DFT results

[r²SCAN] ZrIr [P4/mmm]: density of states within about 0.2 eV of the Fermi level = 0.860 states/eV per atom, mean Fermi velocity = 5.102 10⁵ m/s, shear modulus (Hill average) = 54.20 GPa, Young's modulus (Hill average) = 149.4 GPa, elastic constant C11 = 266.5 GPa, elastic constant C12 = 152.2 GPa
[mTASK] gallium(III) sulfide [I41md], +2% uniaxial strain along [001], other dimensions held (remark: doubtful): mean electron mass = 0.65 m_e
[HSE06] BaCoC2O6 [R-3m], spins ferromagnetic: net moment = 0.30 μB/atom
[PET-OMat-S (machine-learned potential)] BaCu4As2 [R-3m], +1.6% biaxial strain in the (0001) plane: energy relative to the unstrained cell = 4.728 meV/atom, mean in-plane stress, positive in tension = 2.573 GPa
[r²SCAN0] Ca3MgO12 [C2]: calculated band gap = 6.01 eV
[r²SCAN] CaPb2Te3 [C2/m] (remark: doubtful): hole mass (harmonic mean over directions) = 0.206 m_e
[r²SCAN] SrCaB4C4 [P4/nbm]: hole mass (harmonic mean over directions) = 0.519 m_e, energy relative to the I422 order = -12.60 meV/atom
[PBEsol] α-cristobalite germanium dioxide [P41212], -0.8% uniaxial strain along [110]: energy relative to the unstrained cell = 0.076 meV/atom, uniaxial stress, positive in tension = -0.236 GPa
[r²SCAN-L] RuAsSe [P21], +1% biaxial strain in the (001) plane: volume = 18.3 Å³/atom
[rVV10] C5H4N2O3S2 [P-1]: calculated band gap = 2.04 eV
[HSE06] niobium dioxide [I41/amd]: bulk modulus = 213 GPa; vs experiment: NbO2 (tetragonal, I41/a): bulk modulus 234.19 GPa (296 K, isothermal, Hill average from single-crystal constants, ultrasonic pulse)
[PBEsol] ScTaMoIr [F-43m], on the lattice of TiTaMoIr: density of states within about 0.2 eV of the Fermi level = 0.886 states/eV per atom, mean Fermi velocity = 3.479 10⁵ m/s, shear modulus (Hill average) = 110.2 GPa, Young's modulus (Hill average) = 289.8 GPa, elastic constant C11 = 429.0 GPa, elastic constant C12 = 175.8 GPa